[HSE06@PBE] InGa5As6 (indium gallium arsenide) (Pmm2), shear strain of +2.25% between the [001] and [100] directions: computed E_gap = 0.86 eV
[HSE06@PBE] K2NaCl3 (P3m1), P3m1 order with 33% unlike pairs: computed E_gap = 6.23 eV